{"compound": "amorphous SiO2 with 4.1 OH per nm²", "system": "reaction O-H* + O-Ni(acac)* → (O)2Ni* + Hacac (later ligand exchange; following O-H* + Ni(acac)2 → O-Ni(acac)* + Hacac; the grafted Ni is bonded to one O, one OH and one Si of the surface), 1.45 nm² cell", "method": "transition-state theory on ωB97M-V//r²SCAN+rVV10", "remark": "r2SCAN+rVV10 missed its lab check on barriers; a second program differs on some of this step's energies; a spin crossing wasn't calculated; a structure isn't fully relaxed; one patch of a glass that a learned potential made; the products lie above the transition state", "log10 of the rate constant of crossing the barrier in s⁻¹ (100 °C)": 1.2, "log10 of the rate constant of crossing the barrier in s⁻¹ (200 °C)": 3.6, "log10 of the rate constant of crossing the barrier in s⁻¹ (300 °C)": 5.1, "log10 of the rate constant of crossing the barrier in s⁻¹ (400 °C)": 6.2}